1. TiNiC (No. 189): DFT (LDA) (remark: doubtful: it includes the strain energy of another functional's geometry) ΔHf -0.5 eV/atom
2. Zr3AgAl3Si2 (No. 189): DFT (LDA) ΔHf -0.6 eV/atom
3. BaMgGa2Al (No. 119): PET-MAD-S 1.6 (machine-learned potential) ΔHf -0.4 eV/atom
4. Sr2ZnCuO4 (No. 38): BLYP (remark: doubtful) ΔHf -2.1 eV/atom
5. MgLu2O4 (No. 64): SevenNet-0 (machine-learned potential) ΔHf -3.2 eV/atom
6. SnMo2CGe2 (No. 119): DFT-PBEsol ΔHf 0.4 eV/atom
7. Rb2LaAgI6 (P-3m1): DFT-HSE06 ΔHf -1.5 eV/atom
8. Sr4SSe3 (R-3m): PET-MAD-S 1.6 (machine-learned potential) ΔHf -2.4 eV/atom
9. CdHg6S7 (No. 160): DFT-r2SCAN ΔHf -0.3 eV/atom
10. SrPt2In2 (No. 139): DFT-HSE06 ΔHf -0.8 eV/atom
11. OsIn3 (No. 136): mBEEF (remark: doubtful: it includes the strain energy of another functional's geometry) ΔHf 0.0 eV/atom
12. HfAuCl6 (No. 2): PET-OMat-S (machine-learned potential) (remark: doubtful: it includes the strain energy of another functional's geometry) ΔHf -1.3 eV/atom